Crystal	Space group	System	Theory	Remark	Result
hydroxylated hexagonal La2O3(0001), with 10.0 OH per nm²	-	O atom (in C8H20N2OTa; bonded to H and Ta; accepting an H bond from O) of the adsorbed product of the step O-Ta(NtBu)(NEt2)2* + H2O → O-Ta(NtBu)(NEt2)(OH)* + HNEt2 (earlier: Ta(NtBu)(NEt2)3 binds at O-H and loses NEt2 as HNEt2), coverage 0.83 per nm²	r2SCAN on r2SCAN+rVV10 geometries	one of several forms of this termination; the surface is metastable, as it has a lower form; the product may have lower forms	ground-state q_Bader(O) -1.29 e
monoclinic HfO2	-	Va_O–Nb_Hf complex, charge +2, spin 1/2, on the O site with 3 Hf at a mean 2.08 Å, about C1 symmetry, nucleus: O with 1 Nb at 2.07 Å and 3 Hf at 2.17 to 2.36 Å, 2.07 Å from the atom with the most spin	DD-PBE0 on HSE06 geometries	-	isotropic part of the ¹⁷O hyperfine tensor -3.97 MHz; anisotropic ¹⁷O hyperfine coupling constant b (A∥ = a + 2b) -6.49 MHz; ¹⁷O NQCC -1.55 MHz; spin-up minus spin-down electron count in the atom's Voronoi cell 0.069 electrons
zinc-blende GaSb	-	Va_Sb, charge +1, atom: Ga with 3 Sb at 2.60 to 2.61 Å, 3.2 Å from the defect	PBEsol ΔSCF on r2SCAN geometries	such values missed their lab check, which had only other elements; one k-point can split like atoms by about 0.3 eV; less sure, as charge may have moved towards the hole	change in gallium 2p binding energy from its perfect-crystal value 0.52 eV
InGaZnO4 in a low-density amorphous state at 4.75 g/cm³	-	O atom (neighbours In at 2.05 Å (which has 3 O), In at 2.06 Å (5 O), In at 2.09 Å (4 O); 4.13 Å from the defect) at an O vacancy (charge +1; the missing O was bonded to 2 In and 1 Zn; nearest metals In at 2.1 Å, Zn at 2.4 Å, Zn at 2.8 Å, Zn at 3.7 Å and Ga at 4.0 Å)	HSE06 on r2SCAN geometries	a learned potential made the glass; this form is never the stable one in HSE06	local s spin magnetization inside the PAW sphere 0.007 electrons; p contribution to the atom's net spin in its projector augmented-wave (PAW) sphere 0.057 electrons
rhombohedral YOF	No. 166	Br_F	r2SCAN with HSE06 band edges + a polaron self-interaction correction	a charge may not be stable; the host's gap may be too narrow	donor level (1+/0) above Ev 1.32 eV; donor ionization energy (1+/0) 5.32 eV
(101) surface of α-cristobalite SiO2 with 4.9 Q³ silanols/nm²	-	band of the bend of OH bonded to Si (mixed with the Si-O stretch of OH bonded to Si; 2 modes per cell) at the reacting site before the step O-HfBr3* + NH3 → O-HfBr2(NH2)* + HBr (earlier: HfBr4 binds at O-H and loses Br as HBr), 1.6 nm² cell	rev-vdW-DF2	such values missed their lab check in r2SCAN+rVV10	intensity-weighted mean harmonic frequency 878 cm-1
cyclo[CCH2CH2CCHCH2CHCH]* on Ir(100)	-	-	rev-vdW-DF2	this method missed its lab check	ΔEf [CH4(g)/H2(g) reference] 6.09 eV
HfC	Fm-3m	B trapped at a vacancy of Hf	r2SCAN meta-GGA	not checked against measurements; the lone vacancy reconstructs, with host C displaced off the lattice sites	base-10 logarithm of the number of vacancies per host atom needed to bind half of the boron atoms at 100 °C -67.0; base-10 logarithm of the number of vacancies per host atom needed to bind half of the boron atoms at 400 °C -37.1; base-10 logarithm of the number of vacancies per host atom needed to bind half of the boron atoms at 800 °C -23.2
C	Fd-3m	Ge on C's site next to interstitial C, charge +1, spin 1/2, about C1 symmetry, nucleus: C with 3 C at 1.30 to 1.39 Å, part of the defect, 1.3 Å from the atom with the most spin	r2SCAN on HSE06 geometries	-	spin-up minus spin-down electron count in the atom's Voronoi cell 0.203 electrons
HfZrO4	P-1	Pt on Hf's site, an ordered alloy	r2SCAN with HSE06 band edges	spin-orbit coupling matters here, and is left out; less sure for a partly filled d or f shell; the carriers may be the host's own; a charge may not be stable; the host's gap may be too narrow	double donor level (2+/1+) above Ev 0.33 eV; double donor level (2+/1+) below Ec 5.05 eV
bare Cu(111) surface	-	band of the N-C stretch of C bonded to two C and N (mixed with the C-C stretch of CH bonded to two C; one mode per cell) at the reacting site after the step aniline → NHPh* + H* (aniline dissociates at a bond to H), 0.9 nm² cell	r2SCAN+rVV10	not checked against measurements; the product may have lower forms	out-of-plane IR intensity per cell 1.9 km/mol
bare AlN(10-10)	-	N atom (bonded to H and 2 Si, and to Al of the surface; donating an H bond to N) of intact adsorbed SiMe3(NHSiMe3), coverage 0.59 per nm²	HSE06 ΔSCF on r2SCAN+rVV10 geometries	its lab check passed, but had no case like this; at best metastable, as a reacted form is lower	N 1s binding energy (referenced to the vacuum level of the adsorbate-free surface, calibrated to one measured line) 404.01 eV; XPS chemical shift of N 1s from the substrate component 2.88 eV
bare Ge(100) in the p(2×2) buckled-dimer reconstruction	-	C atom (bonded to 3 H and N; one of 8 alike) of intact adsorbed Ti(NMe2)4, coverage 0.78 per nm²	r2SCAN on r2SCAN+rVV10 geometries	-	ground-state q_Bader(C) 0.38 e; C Bader charge (core-hole state, incl. hole charge) -0.74 e; number of electrons gained by the adsorbate on core-hole formation from Bader analysis, which overestimates the charge transfer 0.27; initial-state ΔBE(C 1s) range across like atoms (max − min) 0.32 eV
amorphous indium gallium oxide with an atomic In:Ga ratio of 1:1	-	O atom (neighbours Ga at 1.83 Å (which has 4 O), Ga at 1.92 Å (4 O), Ga at 1.96 Å (3 O); 3.3 Å from the defect) at an O vacancy (charge 0; the missing O was bonded to 3 In and 1 Ga; nearest metals Ga at 1.6 Å, In at 2.1 Å, In at 2.6 Å, In at 2.6 Å and Ga at 3.6 Å)	r2SCAN meta-GGA	such values missed their lab check; a learned potential made the glass	C_Q(¹⁷O) 6.85 MHz; quadrupolar asymmetry parameter ηQ 0.19
gas-phase dissociation InCl(NEt2) → InCl + NEt2	-	-	CCSD(T)//ωB97X-D3(BJ)	not checked against measurements	bond strength (BDE, 0 K) 0.53 eV
rutile GeO2	P42/mnm	Zn on Ge's site, charge -1, spin 1/2, about D2h symmetry, nucleus: O with 3 Ge at 1.87 to 1.91 Å, 4.43 Å from the atom with the most spin, mean of 8 alike	DD-PBE0 on HSE06 geometries	-	isotropic part of the ¹⁷O hyperfine tensor -1.43 MHz; anisotropic ¹⁷O hyperfine coupling constant b (A∥ = a + 2b) -2.38 MHz; ¹⁷O NQCC 7.89 MHz; spin-up minus spin-down electron count in the atom's Voronoi cell 0.012 electrons
bare InP(110)	-	surface P atom (bonded to In, and to 3 O of the adsorbate; 0.5 Å above the adsorbate-free surface's top heavy atom) beside reacted RuO4 (split into O3Ru (on In and P) and O (on In and P)), coverage 0.68 per nm²	r2SCAN ΔSCF on r2SCAN+rVV10 geometries	its lab check passed, but had no case like this; other products may be lower	P 2p3/2 binding energy (referenced to the vacuum level of the adsorbate-free surface, calibrated to one measured line) 137.32 eV; XPS chemical shift of P 2p3/2 from the substrate component 4.00 eV; initial-state contribution to the substrate-referenced phosphorus 2p3/2 binding-energy shift 2.70 eV; final-state contribution to the P 2p3/2 core-level shift relative to the substrate peak 1.30 eV
SiICH3 adsorbed on the silicon-terminated (021) face of the C49 polymorph of TiSi2 (a axis shortest, b axis longest)	-	-	rev-vdW-DF2	this method missed its lab check; some starts fell apart, so it may be short-lived	ΔEf [CH4(g)/SiH4(g)/HI(g)/H2(g) reference] -1.40 eV
Ga vacancy near the SiO2/GaN(1-100) interface	-	6.3 Å into the GaN from interface 1, at a site bonded to 4 N	HSE06 hybrid DFT	one site in one model; a broken-symmetry spin state	total spin magnetization in charge state +1 0.00 μ_B; smallest N-N interatomic distance across the vacant site (charge state +1) 3.52 Å; Hirshfeld spin moment of the N atom carrying the most spin, charge state +1 0.76 μ_B
O diffusion into the Pd(111) surface	-	the most weakly bound atom of an adsorbed layer of 10.1 O atoms/nm² (6 per cell), with the others left on the surface, from its most stable site on the surface to that up to 2.15 Å deep	BEEF-vdW + harmonic transition-state theory on rescaled rev-vdW-DF2 geometries and vibrations	not checked against measurements; the highest saddle may be that of a move along the surface; rough, as the saddle is mainly a motion of other atoms; the saddle leads to a state with another adatom moved	rate constant at 200 °C expressed as log₁₀(k/s⁻¹) 7.4; rate constant at 300 °C expressed as log₁₀(k/s⁻¹) 8.4; rate constant at 400 °C expressed as log₁₀(k/s⁻¹) 9.1
MgZnSe2	P-4m2	B on Mg's site, an ordered alloy	G0W0 from r2SCAN + r2SCAN+rVV10 relaxation energies	a charge may not be stable; the host's gap may be too narrow; not converged with the cell's size; not checked against measurements	transition level (1+/1-) above Ev 3.30 eV
Re	No. 194	isolated [2-1-10] nanowire with a diameter of 0.45 nm, made, 3 atoms per repeat	PBEsol + non-self-consistent spin-orbit coupling on rescaled r2SCAN geometries	functionals differ widely on its moments	density of states at the Fermi level 1.69 states/(eV atom)
Zn/β-Mo2N(001) (single adatom, clean surface)	-	-	transition-state theory on RPBE with rev-vdW-DF2's prefactor	the same calculation in r2SCAN+rVV10 missed its lab check on barriers	single-path hopping rate in the most favourable direction at 25 °C 570000 s⁻¹; single-path hopping rate in the most favourable direction at 100 °C 1.9e+07 s⁻¹; single-path hopping rate in the most favourable direction at 250 °C 1e+09 s⁻¹; single-path hopping rate in the most favourable direction at 400 °C 9.7e+09 s⁻¹
product complex of the gas-phase silylation Rh(Me-amd)(CO)2 + SiH4 → Rh(SiH3)(CO)2 + HMe-amd	-	singlet; HMe-amd: N,N'-dimethylacetamidine, Me-amd: N,N'-dimethylacetamidinate	ωB97X-D3(BJ)	-	scissile Rh–N bond distance 2.12 Å; Rh-N MBO (bond broken on reaction) 0.33; scissile H–Si bond distance 3.14 Å; H-Si MBO (bond broken on reaction) 0.00; Rh–Si distance (bond formed in the reaction) 2.38 Å; Mayer bond order of the new Rh–Si bond made by the reaction 0.81